Computed values

Q: What does r2SCAN+rVV10 give for the (101) surface of MgIn (P4/mmm)?
A: The surface energy is 0.65 J/m2.

Q: What does r²SCAN give for the (010) surface of Pu2Si3 (Cmcm)?
A: The surface energy is 0.95 J/m2.

Q: What does r2SCAN+rVV10 give for the K2PdBr4(101) surface (P4/mmm, tetragonal)?
A: The surface energy is 0.25 J/m2.

Task: estimate the r²SCAN result for the ZrMoN2(10-12) surface (P6_3/mmc, hexagonal).
Answer: surface energy 1.51 J/m2